Calculated properties

1. single sheet of AlS in the GaSe structure type on a polar single sheet of Ga$_2$S$_3$ in the α-In$_2$Se$_3$ structure type, 1×1 on 1×1 cells, the polar layer strained to fit, the polar layer's dipole towards GaSe-type AlS, which lies on its fourfold side: optB86b-vdW (remark: not checked against measurements) valence band maximum relative to the vacuum above -5.371 eV, conduction band minimum relative to the vacuum above -4.286 eV
2. reactant-side complex (gas-phase protolysis, W(CH$_3$)$_6$ + N$_2$H$_4$ → W(NH$_2$NH)(CH$_3$)$_5$ + CH$_4$), singlet: ωB97M-V//ωB97X-D3(BJ) (remark: not checked against measurements) enthalpy at 298 K relative to the separated reactants -52.1 kJ/mol
3. bare RuAl(110), Co atom (bonded to 4 C and Co, and to Ru and Al of the surface) of intact adsorbed dicobalt hexacarbonyl tert-butylacetylene, coverage 1.00 per nm²: PBEsol ΔSCF on r2SCAN+rVV10 geometries (remark: not checked against measurements; partly dissociated, with a bond stretched by over 18%; at best metastable, as a reacted form is lower; less sure for a transition metal in a compound) core-level Co 2p3/2 binding-energy shift (relative to Co bonded to 5 C and Co in gaseous CCTBA, after adding the adsorbate-free surface's work function) -3.32 eV
4. Y-doped zinc-blende ZnO (8.33% of cation sites) with 4.17% compensating cation vacancies, stress-free, one quasi-random Zn42Y4O48 cell: LDA (remark: not checked against measurements) energy relative to the wurtzite phase 4.2 meV per formula unit
5. amorphous gallium zinc oxide with an atomic Ga:Zn ratio of 1:5, O atom (neighbours Ga at 1.90 Å (which has 4 O), Ga at 2.02 Å (5 O), Zn at 2.06 Å (4 O), Zn at 2.12 Å (4 O); 3.36 Å from the defect) at an O vacancy (charge +2; the missing O was bonded to 1 Ga and 2 Zn; nearest metals Zn at 1.8 Å, Zn at 1.8 Å, Ga at 2.9 Å, Zn at 3.1 Å and Zn at 3.5 Å): r2SCAN with half a core hole (remark: such values missed their lab check; a learned potential made the glass) shift of the onset of the O K-edge absorption (relative to the same atom without the defect) -0.01 eV, shift of the centroid of the O K-edge absorption (relative to the same atom without the defect) -0.14 eV
6. gaseous GaHI2, name: hydridodiiodogallium: binary-encounter-Bethe (BEB) theory on G0W0 levels//ωB97X-D3(BJ) (remark: not checked against measurements) electron-impact ionization rate coefficient (Maxwellian electrons, kT = 2 eV) 7.2e-16 m³/s, electron-impact ionization rate coefficient (Maxwellian electrons, kT = 3 eV) 5.3e-15 m³/s, electron-impact ionization rate coefficient (Maxwellian electrons, kT = 5 eV) 3e-14 m³/s, electron-impact ionization rate coefficient (Maxwellian electrons, kT = 10 eV) 1.3e-13 m³/s
7. HfZrO$_4$ (HZO) in Pc, ($\mathrm{Ta_{Hf}}$ + $\mathrm{Si_{Hf}}$) complex, polar orthorhombic phase, Hf and Zr in alternate (001) planes, charge 0, spin 1/2, about C1 symmetry, nucleus: Si with 4 O at 1.64 to 1.69 Å, part of the defect, 4.16 Å from the atom with the most spin: PBEsol on HSE06 geometries (remark: this charge is never the stable one; the isotropic part lacks core polarization) isotropic ²⁹Si hyperfine coupling a -0.02 MHz, axial ²⁹Si hyperfine coupling b (A∥ = a + 2b) -0.15 MHz
8. polar orthorhombic (Pca21) Hf$_{0.5}$Zr$_{0.5}$O$_2$ with Ga on 12.5% of the cation sites and compensating vacancies on 3.12% of the O sites, clamped to the polar phase's (001) plane at -2% biaxial strain, in its own lowest orientation, one quasi-random Hf14Zr14Ga4O62 cell: r2SCAN+rVV10 effective coordination number of Ga 5.1, mean bond length of Ga 1.962 Å, effective coordination number of Hf 6.3, mean bond length of Hf 2.114 Å, effective coordination number of Zr 6.4, mean bond length of Zr 2.131 Å